DFT results

Crystal  Space group  Method  Result
Rb3Sr3IO8  R-3m  r²SCAN shifted to the HSE06 gap  RI (long-wavelength limit) 1.70; optical dielectric constant 2.88; index of refraction n for 589 nm light 1.73; long-wavelength birefringence 0.014; birefringence at 589 nm 0.015; direct absorption edge (α = 1 μm⁻¹) 3.96 eV
monoclinic Br3ClK2Zn  No. 11  r²SCAN+rVV10 shifted to the HSE06 gap  RI (long-wavelength limit) 1.70; optical dielectric constant 2.90; index of refraction n for 589 nm light 1.73; long-wavelength birefringence 0.012; birefringence at 589 nm 0.013; Vd 37
CsAm(SO4)2  P-3  r²SCAN shifted to the HSE06 gap  RI (long-wavelength limit) 1.55; optical dielectric constant 2.40; index of refraction n for 589 nm light 1.56; long-wavelength birefringence 0.015; birefringence at 589 nm 0.015; Vd 66
Mn11Fe(PO4)12  Pm  r²SCAN+U shifted to the HSE06 gap  RI (long-wavelength limit) 1.87; optical dielectric constant 3.50; index of refraction n for 589 nm light 1.94; long-wavelength birefringence 0.113; birefringence at 589 nm 0.138; Vd 13
hexagonal CaH6MnZn  No. 194  r²SCAN shifted to the HSE06 gap  RI (long-wavelength limit) 2.49; optical dielectric constant 6.20; index of refraction n for 589 nm light 3.09; long-wavelength birefringence 0.246; birefringence at 589 nm 0.740; direct absorption edge (α = 1 μm⁻¹) 1.82 eV
RbLiPbCl6  P312  r²SCAN+rVV10 shifted to the HSE06 gap  RI (long-wavelength limit) 1.78; optical dielectric constant 3.18; index of refraction n for 589 nm light 1.86; long-wavelength birefringence 0.041; birefringence at 589 nm 0.070; Vd 10
monoclinic AgBr4La  No. 12  r²SCAN+rVV10 shifted to the HSE06 gap  RI (long-wavelength limit) 1.96; optical dielectric constant 3.85; index of refraction n for 589 nm light 2.02; long-wavelength birefringence 0.074; birefringence at 589 nm 0.087; Vd 24
triclinic C18H13NO2  No. 2  r²SCAN+rVV10 shifted to the HSE06 gap  RI (long-wavelength limit) 1.92; optical dielectric constant 3.68; index of refraction n for 589 nm light 2.10; long-wavelength birefringence 0.518; birefringence at 589 nm 0.815; direct absorption edge (α = 1 μm⁻¹) 2.32 eV
RbCrCl3  C2/c  r²SCAN+U+rVV10 shifted to the HSE06 gap  RI (long-wavelength limit) 1.71; optical dielectric constant 2.93; index of refraction n for 589 nm light 1.74; long-wavelength birefringence 0.042; birefringence at 589 nm 0.045; Vd 39
CeBr4  C2/m  r²SCAN+rVV10 shifted to the HSE06 gap  RI (long-wavelength limit) 2.25; optical dielectric constant 5.06; index of refraction n for 589 nm light 3.13; long-wavelength birefringence 0.151; birefringence at 589 nm 0.769; direct absorption edge (α = 1 μm⁻¹) 2.09 eV
Na4CrIr3S8  R-3m  r²SCAN shifted to the HSE06 gap  RI (long-wavelength limit) 2.76; optical dielectric constant 7.60; index of refraction n for 589 nm light 3.12; long-wavelength birefringence 0.452; birefringence at 589 nm 0.558; direct absorption edge (α = 1 μm⁻¹) 2.19 eV
tetragonal N2Sr  No. 136  r²SCAN shifted to the HSE06 gap  RI (long-wavelength limit) 2.68; optical dielectric constant 7.17; index of refraction n for 589 nm light 3.88; long-wavelength birefringence 0.105; birefringence at 589 nm 1.029; direct absorption edge (α = 1 μm⁻¹) 1.49 eV